DFT results

o-holmium manganite (T/K = 600) was studied in r2SCAN+U, where its frequency below which heat is carried (50%) equals 67 cm-1 and its frequency below which heat is carried (90%) equals 418 cm-1.